Si(nPr)(OMe)3 adsorbed on bare TiN(100) (coverage 0.56 per nm², intact) was studied in r2SCAN+rVV10, where its closest bonding distance of adsorbate O to surface Ti equals 2.07 Å, its closest bonding distance of adsorbate Si to surface N equals 1.78 Å, its largest-magnitude change in Si-O bond length on adsorption (signed) equals 0.203 Å and its largest-magnitude change in Si-C bond length on adsorption (signed) equals 0.045 Å. Within rev-vdW-DF2, CF3COOH on clean C54-TiSi2(001) (adsorbed without dissociation, 0.64/nm²) (remark: the thin slab distorts; the surface is metastable, as it has a lower form) is found to have a closest bonding distance of adsorbate O to surface Ti of 2.20 Å. SiPh(OMe)3 adsorbed on hydroxylated anatase TiO2(001), with 4.7 terminal OH per nm² (adsorbed without dissociation, 0.39/nm²) was studied in r2SCAN+rVV10 (remark: the real surface's reconstruction is left out), where its closest bonding distance of adsorbate O to surface Ti equals 2.00 Å, its closest bonding distance of adsorbate Si to surface O equals 1.71 Å, its largest-magnitude change in Si-O bond length on adsorption (signed) equals 0.192 Å, its largest-magnitude change in Si-C bond length on adsorption (signed) equals 0.024 Å and its largest-magnitude change in C-O bond length on adsorption (signed) equals 0.016 Å.